DFT results

InGaZnO4 (amorphous, quench rate = 270 K/ps), Zn atom (bonded to 2 O and 2 H; to 3 O without the defect; 1.61 Å from the defect) at an O vacancy holding two H (charge 0; as two H on metals; the missing O was bonded to 3 Zn; nearest metals Zn at 1.6 Å, Zn at 2.1 Å, Zn at 2.3 Å, Zn at 3.1 Å and In at 3.7 Å) by r2SCAN (remark: such values missed their lab check; a learned potential made the glass) → ⁶⁷Zn NQCC (C_Q) 26.9 MHz, quadrupolar asymmetry 0.37